DFT results

HISS run on interstitial H in the near-interface region of the Al2O3/GaN(0001) system, 3.7 Å into the amorphous Al2O3 from interface 1, the Ga face, (0001), of GaN against Al2O3, bonded to 1 O at charge +1, bonded to 1 Al at charge -1 (remark: one site in one model; shallow levels aren't counted; its depth differs with its charge) finished: energetically favoured charge state with E_F at the top of the GaN valence band = 1 e, q(E_F = E_CBM), GaN = -1 e
TASK run on O vacancy near the interface of a SiO2 layer on the polar faces of GaN, 1.8 Å into the amorphous SiO2 from interface 2, the N face, (000-1), of GaN against SiO2, at a site bonded to 1 Ga + 1 Si (remark: one site in one model; shallow levels aren't counted; the defect moves or rebonds away from this site) finished: energetically favoured charge state with E_F at the top of the GaN valence band = 2 e, q(E_F = E_CBM), GaN = 0.00 e
HISS run on a Si dangling bond (backed by three N) near the interface of Si3N4 on the polar faces of GaN, 1.0 Å into the amorphous Si3N4 from interface 2, the N face, (000-1), of GaN against Si3N4 (remark: one site in one model; shallow levels aren't counted) finished: energetically favoured charge state with E_F at the top of the GaN valence band = 1 e, q(E_F = E_CBM), GaN = -1 e